Calculated properties

| crystal | case | theory | remark | result |
|---|---|---|---|---|
| amorphous SiOCN with 11 at.% H (Si40O40N18C10H14 model) | reaction Si-N + H2O → Si-OH + H-N of one molecule with one Si-N bond, at one 1.73 Å bond picked for a low transition state, with the attacked Si bonded to 2 O, 1 N and 1 C, and the leaving N to 3 Si at angles of 107° and 135° to the bond, with the molecule beside it, before it reacts | r2SCAN+rVV10 | the glass is a bond-switching model | distance from the attacked Si to the leaving N 1.73 Å; distance from the attacked Si to the molecule's O 3.14 Å; distance from the molecule's O to the transferred H 0.98 Å; distance from the leaving N to the transferred H 3.32 Å |
| a-Si2N2O | reaction Si-N + H2 → Si-H + H-N of one molecule with one Si-N bond, at one 1.88 Å bond picked for a low transition state and for a low product, with the attacked Si bonded to 4 N, and the leaving N to 3 Si at angles of 89° and 156° to the bond, in the product | r2SCAN+rVV10 | a learned potential made the glass | distance from the attacked Si to the leaving N 2.92 Å; distance from the attacked Si to the molecule's attacking H 1.47 Å; distance from the molecule's attacking H to the transferred H 1.43 Å; distance from the leaving N to the transferred H 1.03 Å |
| amorphous SiN:H network in which H makes up 20% of the atoms (Si44N62H26 cell) | reaction Si-N + H2O → Si-OH + H-N of one molecule with one Si-N bond, at one 1.79 Å bond picked for a low transition state and for a low product, with the attacked Si bonded to 1 H and 3 N, and the leaving N to 1 H and 2 Si at angles of 109° and 136° to the bond, in the product | r2SCAN+rVV10 | the glass is a bond-switching model | distance from the attacked Si to the leaving N 2.46 Å; distance from the attacked Si to the molecule's O 1.66 Å; distance from the molecule's O to the transferred H 2.34 Å; distance from the leaving N to the transferred H 1.02 Å |